| formula | theory | remark | log10 of an upper bound on the high-pressure rate constant in s⁻¹ (200 °C) | log10 of an upper bound on the high-pressure rate constant in s⁻¹ (300 °C) | log10 of an upper bound on the high-pressure rate constant in s⁻¹ (400 °C) |
|---|---|---|---|---|---|
| gas-phase reaction CoBr → Co + Br | a collision-limit estimate on r²SCAN-D4//PBE0-D3(BJ) | not checked against measurements | -21.3 | -15.0 | -10.6 |
| gas-phase reaction Ti(NMe2)3(OSiMe3) → Ti(NMe2)3 + OSiMe3 | a collision-limit estimate on ωB97M(2)//PBE0-D3(BJ) | not checked against measurements | -39.2 | -28.9 | -21.7 |
| gas-phase reaction InHEt2 → InHEt + Et | a collision-limit estimate on PBE0-D3(BJ) | not checked against measurements | -5.8 | -1.3 | 1.8 |
| the gas-phase reaction Rh(CO)3 → Rh(CO)2 + CO | a collision-limit estimate on ωB97M-V//PBE0-D3(BJ) | not checked against measurements | 4.0 | 6.3 | 8.0 |